Simulation summary

- isolated Co atom on Cu(100) precovered with 1/4 monolayer of N: r2SCAN+rVV10 (remark: the added element's arrangement is assumed) nearest-neighbour distance to N at the saddle point for the most facile hop 1.69 Å, adatom height at the transition state of the easiest hop, relative to the clean surface's outermost atom 1.39 Å, Bader partial charge at the lowest-barrier hop's transition state 0.53 e, adatom spin moment magnitude (Hirshfeld) at the lowest-barrier hopping saddle point 1.90 μB